Computed values

formula & space group & case & functional & result \\
\hline
Ca$_3$(AsO$_4$)$_2$ (calcium arsenate) & C2/c & - & r2SCAN & bulk modulus 98 GPa \\
Ga$_5$GeBiAs$_3$ & Cm & (010) face & r2SCAN & work function 4.81 eV \\
LaAg2GaSe4 & I222 & - & HSE06 & magnetic moment 0.00 μB per atom \\
Zr3ZnO & Cmcm & (130) surface & r2SCAN & work function 3.71 eV \\
Bi2Mg16Cd7Te23 & P1 & (100) surface & r2SCAN & surface energy 0.31 J/m² \\
Ni4Pt7 & P-1 & (20-1) surface & r2SCAN & surface energy 1.74 J/m² \\
Cd(OH)F (cadmium hydroxyfluoride) & P2$_1$2$_1$2$_1$ & - & HSE06 & calculated least direct gap 3.88 eV \\
NaLi3TiTeSe3 & P21 & - & HSE06 & calculated band gap 2.69 eV \\